{"formula": "AlSr2O3H", "sg": "I4mm", "xc": "PBEsol", "ε(0)": 12.1}
{"formula": "Y2TeSe", "sg": "R3m", "case": "+1.5% uniaxial strain along [11-20], other dimensions held", "xc": "r²SCAN", "mean nearest-neighbour distance [angstrom]": 2.917, "min. Y–1NN distance [angstrom]": 2.827, "first-shell Y bond distance (max.) [angstrom]": 3.165}
{"formula": "Nb2P3", "sg": "P-6m2", "xc": "PBEsol", "formation energy from the elements [eV atom⁻¹]": -0.79}
{"formula": "Bi4Rh4Se3S", "sg": "R3", "xc": "r²SCAN", "computed direct band gap [eV]": 0.845}
{"formula": "RhAg2RbF6", "sg": "R-3", "case": "ε_biax = +1.6% in the (11-20) plane", "xc": "PBEsol", "remark": "without LO-TO splitting", "highest phonon wavenumber at q = 0 (without LO–TO splitting) [1/cm]": 497}
{"formula": "HgBa2Ge", "sg": "Fm-3m", "case": "using the Sr2HgGe cell parameters", "xc": "r²SCAN", "remark": "without LO-TO splitting", "highest phonon wavenumber at q = 0 (without LO–TO splitting) [1/cm]": 125}
{"formula": "Ni3Pd3Ge2Si", "sg": "P-62m", "xc": "HSE06", "computed E_gap [eV]": 0.00}
{"formula": "InGa2Al2As5", "sg": "Imm2", "xc": "r²SCAN", "formation energy from the elements [eV atom⁻¹]": -0.50}
{"formula": "zinc-blende MgSe", "sg": "F-43m", "case": "ε_biax = -1.5% in the (110) plane", "xc": "PBE0", "computed direct band gap [eV]": 4.282, "experiment": "unstrained MgSe (zinc blende, F-43m): band gap 4.05 eV (300 K)"}
{"formula": "AgInGeTe4", "sg": "I-4", "xc": "PBEsol+D3", "average volume per atom [Å^3/atom]": 31.8}
{"formula": "Fe5Ni", "sg": "P2/m", "xc": "EAM (force field)", "G_Hill [GPa]": 32.56, "Young's modulus (Voigt–Reuss–Hill average) [GPa]": 89.76, "Poisson's ratio from the Hill-averaged bulk and shear moduli": 0.378, "speed of sound (longitudinal, polycrystalline) [km s⁻¹]": 4.550, "polycrystalline transverse sound velocity [km s⁻¹]": 2.014, "θD from elastic constants [K]": 298.5}
{"formula": "Hf6C", "sg": "P-31m", "xc": "PET-MAD-S 1.6 (machine-learned potential)", "average volume per atom [Å^3/atom]": 20.2}
{"formula": "SnNiZr", "sg": "P6_3mc", "xc": "AM05", "D(E) averaged from about 0.2 eV below to about 0.2 eV above EF [states/eV per atom]": 0.258}
{"formula": "Ba4NaCuO6", "sg": "C2/m", "xc": "vdW-DF3-opt2", "remark": "doubtful", "harmonic average of the effective mass of holes over crystal directions [m_0]": 1.196}
{"formula": "thortveitite-type Sc2Ge2O7", "case": "ε_biax = -3% in the (100) plane", "xc": "DD-RSH-CAM", "computed direct band gap [eV]": 8.000}
{"formula": "SnMgPb2Te4", "sg": "R3m", "case": "ε_biax = +1% in the (11-20) plane", "xc": "LDA", "average volume per atom [Å^3/atom]": 30.6}